Within r2SCAN, ordered Mg0.25Hg0.75S (I-42m) is found to have a total magnetic moment per atom of 0.0 Bohr magnetons per atom.

HfNb2C3 (Immm) was studied in r2SCAN, where its total magnetic moment per atom equals 0.0 Bohr magnetons per atom.

LiY2Sc3Si2Te (I4/mmm) was studied in r2SCAN (remark: the magnetic order is undecided), where its total magnetic moment per atom equals 0.3 Bohr magnetons per atom.

Within r2SCAN+rVV10, SrGeTe2 (R-3m) is found to have a total magnetic moment per atom of 0.0 Bohr magnetons per atom.

Within r2SCAN, Mn2SnO6 (P-31m) is found to have a total magnetic moment per atom of 0.0 Bohr magnetons per atom.

CsNa2Li9Si12O30 (P-1) was studied in r2SCAN+rVV10, where its total magnetic moment per atom equals 0.0 Bohr magnetons per atom.

BaGeF6 (R-3m) was studied in PBE0, where its total magnetic moment per atom equals 0.0 Bohr magnetons per atom.

LiFe7Co16Sn7P (F-43m) was studied in r2SCAN, where its total magnetic moment per atom equals 1.3 Bohr magnetons per atom.

Within r2SCAN, Ti7Ta5Pd16 (P4mm) is found to have a total magnetic moment per atom of 0.0 Bohr magnetons per atom.

YZrCN (P4/mmm) was studied in r2SCAN, where its total magnetic moment per atom equals 0.0 Bohr magnetons per atom.

Within r2SCAN+rVV10, NaTi5O4 (P-3m1) is found to have a total magnetic moment per atom of 0.0 Bohr magnetons per atom.

Mg2AsN3 (Cmc21) was studied in r2SCANh, where its total magnetic moment per atom equals 0.0 Bohr magnetons per atom.

Within r2SCAN, Hf2ZrOs3Ir3Al3 (P3m1) is found to have a total magnetic moment per atom of 0.0 Bohr magnetons per atom.

Ir2SnSb (P-6m2) was studied in r2SCAN, where its total magnetic moment per atom equals 0.0 Bohr magnetons per atom.

Tl3VO4 (P6_3) was studied in r2SCAN+rVV10, where its total magnetic moment per atom equals 0.0 Bohr magnetons per atom.

Within r2SCAN+rVV10, CsPa6Te2 (I4/mmm) (remark: the magnetic order is undecided) is found to have a total magnetic moment per atom of 0.0 Bohr magnetons per atom.

Within r2SCAN, W9FeAl (R3m) is found to have a total magnetic moment per atom of 0.0 Bohr magnetons per atom.

Within r2SCAN, NaGdPd14S16 (C2) (remark: the magnetic order is undecided) is found to have a total magnetic moment per atom of 0.2 Bohr magnetons per atom.

Ca43Sc6Al17 (P1) was studied in r2SCAN, where its total magnetic moment per atom equals 0.0 Bohr magnetons per atom.

Tl2SrO2 (P6_3mc) was studied in rev-vdW-DF2, where its total magnetic moment per atom equals 0.0 Bohr magnetons per atom.

LaCeLuPN5 (Fmmm) was studied in r2SCAN, where its total magnetic moment per atom equals 0.0 Bohr magnetons per atom.

Within PBEsol, K3Co2TaN4 (P-1) is found to have a total magnetic moment per atom of 0.0 Bohr magnetons per atom.

Within r2SCAN, Mg11Zn4TiS16 (P1) (remark: the magnetic order is undecided) is found to have a total magnetic moment per atom of 0.1 Bohr magnetons per atom.

Zr4Ge5As (Cmcm) was studied in r2SCAN, where its total magnetic moment per atom equals 0.0 Bohr magnetons per atom.